Computed values

According to HSE12, TaRu3Ge2 (101) in P4/mmm (film thickness 11.4 Å) has an electronic density of states near the Fermi level (within about 0.2 eV) of 0.279 states/eV per atom. At the r²SCAN+rVV10 level, MgMnGe (100) in P4/nmm (film thickness 3.8 Å) shows an electronic density of states near the Fermi level (within about 0.2 eV) of 0.593 states/eV per atom, a spin polarization near the Fermi level of -7.28 % and a maximum spin magnetic moment on a single atom of 3.333 Bohr magnetons. At the HSE06 hybrid DFT level, a (10-10)-oriented film of LaScPd2Ga2 (≈12 Å thick, Ga → Zn substitution at the outermost Ga sites) shows an electronic density of states near the Fermi level (within about 0.2 eV) of 0.479 states/eV per atom. According to BEEF-vdW, FeCo4 in R-3m has an electronic density of states near the Fermi level (within about 0.2 eV) of 1.085 states/eV per atom, a spin polarization near the Fermi level of -74.37 % and a maximum spin magnetic moment on a single atom of 2.636 Bohr magnetons. According to DFT (PBEsol), Hf2CuGe (010) in P21/m (film thickness 11.2 Å) has an electronic density of states near the Fermi level (within about 0.2 eV) of 0.905 states/eV per atom. According to HSE06 hybrid DFT, a (001)-oriented film of Zr3Sn (≈10 Å thick, Sn → Ge substitution at the outermost Sn sites) has an electronic density of states near the Fermi level (within about 0.2 eV) of 0.810 states/eV per atom. At the DFT (PBEsol) level, NbIrB3 in Cmcm shows an electronic density of states near the Fermi level (within about 0.2 eV) of 0.260 states/eV per atom. According to DFT (PBEsol), Rb4Hg2O in C2/m has an electronic density of states near the Fermi level (within about 0.2 eV) of 0.356 states/eV per atom. According to r²SCAN+D3(BJ)-ATM+SOC, Hf2NbCN2 (110) in I4mm (film thickness 9.0 Å) has an electronic density of states near the Fermi level (within about 0.2 eV) of 0.314 states/eV per atom. At the HSE06 hybrid DFT level, TaV5W4 in P4/mmm shows an electronic density of states near the Fermi level (within about 0.2 eV) of 0.836 states/eV per atom. According to v2-sregTM, the (010) surface of Hf2Zr2NbN5 in Imm2 (9.0 Å film) has an electronic density of states near the Fermi level (within about 0.2 eV) of 0.343 states/eV per atom. According to r2SCAN meta-GGA, Mn3Si4 (101) in I4/mmm (film thickness 8.5 Å) has an electronic density of states near the Fermi level (within about 0.2 eV) of 0.390 states/eV per atom, a spin polarization near the Fermi level of -34.97 % and a maximum spin magnetic moment on a single atom of 3.689 Bohr magnetons. According to DFT-LDA, Cu2In2Sb (100) in C2/m (film thickness 12.9 Å) has an electronic density of states near the Fermi level (within about 0.2 eV) of 0.453 states/eV per atom. According to BEEF-vdW, RuZn2Si in P63/mmc (remark: doubtful) has an electronic density of states near the Fermi level (within about 0.2 eV) of 0.404 states/eV per atom. At the r²SCAN+rVV10 level, CoPtCu4 (10-10) in P-3m1 (film thickness 13.5 Å) shows an electronic density of states near the Fermi level (within about 0.2 eV) of 0.475 states/eV per atom, a spin polarization near the Fermi level of -29.93 % and a maximum spin magnetic moment on a single atom of 1.981 Bohr magnetons. According to r2SCAN meta-GGA, a (110)-oriented film of WIr3Co2 (about 8 Å thick, orientation given in the ordered crystal's axes, with nickel in place of the outermost cobalt) has an electronic density of states near the Fermi level (within about 0.2 eV) of 1.051 states/eV per atom, a spin polarization near the Fermi level of -25.34 % and a maximum spin magnetic moment on a single atom of 1.753 Bohr magnetons. According to HSE06 hybrid DFT, Ta3V3Rh2 (10-10) in R32 (film thickness 6.0 Å) has an electronic density of states near the Fermi level (within about 0.2 eV) of 0.661 states/eV per atom. According to r²SCAN+SOC, Ca2Pd2Bi (100) in C2/c (film thickness 19.4 Å) has an electronic density of states near the Fermi level (within about 0.2 eV) of 0.296 states/eV per atom. At the r²SCAN+SOC level, SrPdSi3 (100) in I4mm (film thickness 8.5 Å) (remark: doubtful) shows an electronic density of states near the Fermi level (within about 0.2 eV) of 0.336 states/eV per atom. According to HSE06 hybrid DFT, InGa2Te4 in I-42m has an electronic density of states near the Fermi level (within about 0.2 eV) of 0.305 states/eV per atom. According to DFT-LDA, AgCu4Zn5 (101) in P4/mmm (film thickness 11.2 Å) has an electronic density of states near the Fermi level (within about 0.2 eV) of 0.265 states/eV per atom. According to r2SCAN meta-GGA, a (10-10)-oriented film of CaZnPb (≈12 Å thick, Zn → In substitution at the outermost Zn sites) has an electronic density of states near the Fermi level (within about 0.2 eV) of 0.480 states/eV per atom. According to mTASK, Mg6Bi2N (111) in Fm-3m (film thickness 15.6 Å) has an electronic density of states near the Fermi level (within about 0.2 eV) of 0.165 states/eV per atom. According to HSE06 hybrid DFT, IrRhAl4 (010) in C2/m (film thickness 5.4 Å) (remark: doubtful) has an electronic density of states near the Fermi level (within about 0.2 eV) of 0.461 states/eV per atom. According to r2SCAN meta-GGA, Sc6FeSe2 (10-10) in P-62m (film thickness 19.0 Å) (remark: doubtful: the cells may differ in a second way, such as a distortion that only some of them made, so their differences needn't come from the stated change) has an electronic density of states near the Fermi level (within about 0.2 eV) of 0.914 states/eV per atom. At the DFT-LDA level, RhPt4Al5 (101) in P4/m (film thickness 5.6 Å) shows an electronic density of states near the Fermi level (within about 0.2 eV) of 0.403 states/eV per atom. According to HISS, Ag7Cu2 in P-3m1 has an electronic density of states near the Fermi level (within about 0.2 eV) of 0.222 states/eV per atom. According to DFT (PBEsol), BaIn2Ga in Amm2 (remark: doubtful) has an electronic density of states near the Fermi level (within about 0.2 eV) of 0.420 states/eV per atom. At the HSE06 hybrid DFT level, Cs2PdAuO4 in Amm2 shows an electronic density of states near the Fermi level (within about 0.2 eV) of 0.276 states/eV per atom. According to HSE06 hybrid DFT, the (010) surface of In2PSb in P21/m (5.5 Å film) has an electronic density of states near the Fermi level (within about 0.2 eV) of 0.386 states/eV per atom. At the HISS level, Ta4NbGe3 (100) in I4/mcm (film thickness 10.1 Å) shows an electronic density of states near the Fermi level (within about 0.2 eV) of 0.489 states/eV per atom. At the r2SCAN meta-GGA level, the (101) surface of TiVAs in P4/nmm (9.5 Å film) shows an electronic density of states near the Fermi level (within about 0.2 eV) of 0.846 states/eV per atom.